Calculated properties

Compound	Case	Theory	Remark	Stable charge state at the Ge VBM [e]	Charge state of lowest formation energy at the Ge conduction band minimum [e]
Si vacancy near the interface of coherently strained Ge on Si(001)	2.1 Å into the Si from interface 1, at a site bonded to 4 Si	DFT-r2SCAN	one site in one model; shallow levels aren't counted; the defect moves or rebonds away from this site; a nearby site is lower	-1	-2